Calculated properties

compound, space group, system, functional, remark, isotropic component of the ⁹¹Zr hyperfine tensor [MHz]
monoclinic ZrO2, P21/c, "La on Zr's site next to a vacancy of O, charge +2, spin 1/2, on the O site with 3 Zr at a mean 2.09 Å, about C1 symmetry, nucleus: Zr with 7 O at 2.04 to 2.62 Å, 2.62 Å from the atom with the most spin", HSE06, the isotropic part is numerically unsure by about 3 MHz; the isotropic part lacks core polarization, 2.43